Computed values

We ran r²SCAN on the hafnium zirconium oxide HfZrO4 [P-4m2, #115] and found that its formation energy is -3.73 eV per atom.
We ran r2SCAN with HSE06 band edges on P replacing As (PAs) in Ti2Rh2SbAs [Pm, #6] (Wyck. 1a, frac. coords. 0.25 0 0.24, most defect-favoring growth limit) and found that its formation energy with Fermi level in mid gap is 0.58 eV.
When a (1 1 0)-oriented surface of V4SiSe4S4 [F-43m, #216] (terminated by a half-occupied layer of Se2S2 over V, V2SiSe2S2, V and Se2S2) is calculated with r²SCAN, the outer atoms move out from slab middle (S) is -0.10 Å and the outer atoms move out from slab middle (Se) is -0.09 Å.
When a (0 0 1)-oriented surface of silver copper tin telluride AgCuSnTe3 [P2_1/m, #11] (terminated by AgTe2 over Sn) is calculated with r2SCAN+rVV10, the surface energy is 0.38 J/m².
When a (10-11)-oriented surface of BiSb2Te4 [R-3m, #166] (terminated by Te over Sb, Te and Bi) is calculated with r2SCAN+rVV10, the surface energy is 0.37 J/m².
When a statistically disordered mixed crystal of Sb0.5Bi1.5Se3 [Pnma, #62] is calculated with r2SCAN+rVV10, the volume is 28.3 Å³ per atom.
We ran r2SCAN with HSE06 band edges on Si replacing Ga (SiGa) in rubidium gallium chromium oxide RbGaCr2O8 [C2/m, #12] (remark: further charges may be stable) and found that its unpaired electrons (charge +1) is 0.00 and its unpaired electrons (charge 0) is 1.
When a (11-20)-oriented surface of SrPdTeO6 [P312, #149] (terminated by a half-occupied layer of O over a half-occupied layer of O and O) is calculated with r²SCAN, the outer atoms move out from slab middle (O) is -0.32 Å.
When a (10-12)-oriented surface of barium calcium silver antimonide BaCaAg2Sb2 [P-3m1, #164] (terminated by Sb over Ag) is calculated with r2SCAN+rVV10, the tensile surface stress averaged over directions is 0.5 N/m.
We ran r²SCAN on diffusion of the F_O-v_O complex in rutile TiO2 (q = +3) (remark: The guest and the vacancy have formal charges of one sign, so they may repel, and be kept together only by the definition; this method missed its lab check) and found that its migration barrier (in all three dimensions) is 1.29 eV.
We ran r2SCAN+rVV10 on a (1 0 0)-oriented surface of La2OSe2 [Pnma, #62] (terminated by Se over La) and found that its outer atoms move out from slab middle (Se) is 0.08 Å.
We ran HSE on the (20-1) surface of InSb2S4Cl [C2/m] (ending in S over S, 2 Sb (out of Sb2Cl) and 2 S, from the bulk band edges) and found that its electron affinity is 4.25 eV.
When a (10-11)-oriented surface of lanthanum chromium germanide LaCrGe3 [P6_3/mmc, #194] (terminated by 2 Ge over Cr and, on the other side, terminated by Ge over La) is calculated with r²SCAN, the mean surface energy is 1.07 J/m² and the mean tensile surface stress averaged over directions is 1.0 N/m.
We ran r²SCAN on a (0 0 1)-oriented surface of SrSn intermetallic [Cmcm, #63] (terminated by a half-occupied layer of SrSn over SrSn) and found that its work function is 3.33 eV.
When Se on S's site in HfS3 [Cmcm] (site 8g at 0.2 0.91 0.25, in the growth that favours it most) is calculated with r2SCAN+rVV10 with HSE06 band edges, the formation energy with Fermi level at valence band top (charge 0) is 0.14 eV, the formation energy with Fermi level at valence band top (charge -1) is 1.93 eV and the formation energy with Fermi level at valence band top (charge -2) is 3.48 eV.
We ran r²SCAN on a (0 0 1)-oriented surface of Ni4Ge3Si [P2_1/m, #11] (terminated by Ge over Ni and Ni) and found that its outer atoms move out from slab middle (Ge) is -0.08 Å.